Calculated properties

With r2SCAN+U, we obtain for Bi2 Mn1 O8 Te1 in C2/m, No. 12 a Mn quadrupolar coupling magnitude of 49.5 MHz, a highest nuclear quadrupole resonance frequency of manganese of 13.5 MHz, a principal EFG component Vzz at the Te site of -7.96 ×10²¹ V/m² and an asymmetry parameter of the electric field gradient at Te of 0.26.
With r2SCAN+rVV10, we obtain for Au1 Cl2 Cs1 in R-3m, No. 166 an Au quadrupolar coupling magnitude of 545 MHz and a highest nuclear quadrupole resonance frequency of gold of 272 MHz.
Calculations on Fe2 Ir6 Ni1 in P4_2/mnm, No. 136 with r2SCAN with spin–orbit coupling yield a MAE/V of 0.53 MJ/m³ and a magnetic anisotropy energy (MAE) of 0.13 meV per magnetic atom.
With r2SCAN+rVV10, we obtain for Ba2 Ir1 Mg1 in R3m, No. 160 an energy above the ground-state hull of 75 meV per atom, a cohesive energy per atom of 3.63 eV atom⁻¹, a total DOS at the Fermi energy of 0.44 per eV per atom, a Sommerfeld parameter γ from the bare DOS at EF of 4.20 mJ/(mol K²) and a ρ of 5.34 g/cm^3.
With DFT (r2SCAN), we obtain for K3Cu2Cl6 in Immm a Weiss temperature θW of -16 K and a magnon band width of 193 meV.
With DD-RSH-CAM, we obtain for interstitial H (H_{i}) in ordered In0.75Al0.25Sb in P-43m, No. 215 a (+/-) charge transition level above the VBM of 0.49 eV and a (+/-) charge transition level below the CBM of 0.43 eV.
With r2SCAN with spin–orbit coupling, we obtain for Al2 Fe9 Ta1 in P4/mmm, No. 123 a Ta orbital moment for magnetization along the c axis of -0.034 Bohr magnetons.
With DFT (r2SCAN), we obtain for Au-197 Moessbauer spectrometry of Au1 Ga1 Mg1 Pd1 in Pmmm, No. 47 a nuclear quadrupole splitting of Au of 1.36 mm/s, a principal EFG component Vzz at the Au site of 12.8 ×10²¹ V/m² and an asymmetry parameter of the electric field gradient at Au of 0.00.
Calculations on Co5 Ni6 Pt1 in Cmmm, No. 65 with r2SCAN with spin–orbit coupling yield a Pt orbital moment for magnetization along the c axis of 0.111 Bohr magnetons and a Pt orbital moment for magnetization along the b axis of 0.120 Bohr magnetons.
With r2SCAN+rVV10, we obtain for Cs3 Er3 S8 U1 in R-3m, No. 166 (remark: 4f levels left out) a calculated fundamental gap including spin–orbit effects of 0.78 eV.
With r2SCAN shifted to the HSE06 gap, we obtain for As1 Ba1 Li2 P1 in I4mm, No. 107 a lowest photon energy with direct absorption coefficient α_dir ≥ 10 μm⁻¹ of 2.01 eV and a direct optical absorption coefficient α at λ = 589 nm of 21 per μm.
With r2SCAN with HSE06 band edges, we obtain for O-site Cl (ClO) in cubic tin dioxide in Pa-3, No. 205 (growth conditions giving the lowest defect formation energy) (remark: further charges may be stable) a formation energy ΔEf with the Fermi level at the center of the bandgap of 1.07 eV.
With r2SCAN+U, we obtain for Ca1 Mn1 O6 Te1 in P312, No. 149 an rms atomic displacement of calcium per Cartesian direction at 298 K of 0.082 Å, an rms atomic displacement of manganese per Cartesian direction at 298 K of 0.063 Å, an rms atomic displacement of tellurium per Cartesian direction at 298 K of 0.060 Å and an rms atomic displacement of oxygen per Cartesian direction at 298 K of 0.080 Å.
Calculations on Au-197 Moessbauer spectrometry of Au2 Ge2 Pt1 Sn2 in C2/m, No. 12 with DFT (r2SCAN) yield a nuclear quadrupole splitting of Au of 0.88 mm/s, a principal EFG component Vzz at the Au site of 8.23 ×10²¹ V/m² and an asymmetry parameter of the electric field gradient at Au of 0.13.
Calculations on Au-197 Moessbauer spectrometry of Au1 Br2 Ca6 N3 in P-3m1, No. 164 with DFT (r2SCAN) yield a nuclear quadrupole splitting of Au of 1.47 mm/s, a principal EFG component Vzz at the Au site of 13.8 ×10²¹ V/m² and an asymmetry parameter of the electric field gradient at Au of 0.00.
Calculations on S on the Mo site (SMo) in 3R-molybdenum disulfide in R3m, No. 160 with hybrid DFT (HSE06) (remark: further charges may be stable) yield a zero-phonon line for hole capture in charge state -1 of 0.67 eV, a reorganisation energy λ for hole capture by a centre of charge -1 of 0.04 eV, an Eem (radiative h⁺ capture, initial charge -1) of 0.63 eV and an emission bandwidth at 300 K for hole capture by a center of charge -1 of 0.10 eV.
With r2SCAN+rVV10 with HSE06 band edges, we obtain for the GeTe(11-20) (R3m)/InGaAs2(100) (P-4m2) [zincblende (110)] heterointerface (remark: this method missed its lab check) a VBO (film relative to the substrate) of 0.71 eV.
Calculations on Al-site Cr (CrAl) in Zr2Al2O7 glass (averaged over sites) with DFT (r2SCAN) (remark: the same calculation in HSE06 failed its lab check; a learned potential made the glass) yield a (3+/2+) charge transition level above the VBM of 0.00 eV, a (2+/+) charge transition level above the VBM of 0.37 eV, a (+/0) charge transition level above the VBM of 1.17 eV, an acceptor ionization energy (0/-) of 3.16 eV, a (3+/+) charge transition level above the VBM of 0.18 eV and a (2+/0) charge transition level above the VBM of 0.77 eV.
With DFT (r2SCAN), we obtain for Ir-193 Moessbauer spectrometry of Cu2 Ga1 Ir1 Sc4 in R-3m, No. 166 a nuclear quadrupole splitting of Ir of -0.14 mm/s.
Calculations on Ag6 Au1 Pd1 in P-6m2, No. 187 with DFT (r2SCAN) yield an Au quadrupolar coupling magnitude of 26.4 MHz and a highest nuclear quadrupole resonance frequency of gold of 13.2 MHz.
With DFT (r2SCAN), we obtain for Ir-193 Moessbauer spectrometry of Ba2 Ir1 Zn1 in Amm2, No. 38 a nuclear quadrupole splitting of Ir of 2.82 mm/s, a principal EFG component Vzz at the Ir site of 16.9 ×10²¹ V/m² and an asymmetry parameter of the electric field gradient at Ir of 0.70.
With DFT (r2SCAN), we obtain for Au2 Ba1 Sr4 in P2_1/m, No. 11 an electronic density of states N(EF) with SO coupling of 0.71 per eV per atom.
With r2SCAN with spin–orbit coupling, we obtain for Co1 Fe1 Ni2 in I4/mmm, No. 139 a MAE/V of 0.56 MJ/m³, a magnetic anisotropy energy (MAE) of 0.038 meV per magnetic atom, an anisotropy field of 0.88 T, a magnetic hardness parameter √(K/(μ₀M_s²)) of 0.53 and a theoretical maximum energy product of 502 kJ/m³. Experimentally, Fe0.25Co0.25Ni0.5 (alloy, Fm-3m) has a magnetic anisotropy constant of 0.0004 MJ/m³ (293 K, K1; composition in %).
Calculations on KAsOF4 in P21/c with r2SCAN shifted to the HSE06 gap yield a lowest photon energy with direct absorption coefficient α_dir ≥ 10 μm⁻¹ of 7.46 eV.